DFT results

Task: estimate the HSE result for a V_O + H + F complex near the a-SiO2/a-InGaZnO4 interface (5.6 Å into the amorphous SiO2 from interface 1) (remark: one site in one model; not checked against measurements).
Answer: passivation reaction energy (exothermic negative), chemical potentials from H2 and F2 molecules, Fermi level at midgap of amorphous InGaZnO4 -4.88 eV and passivation reaction energy (negative if exothermic) from HF (Fermi level at mid-gap of amorphous InGaZnO4) -1.98 eV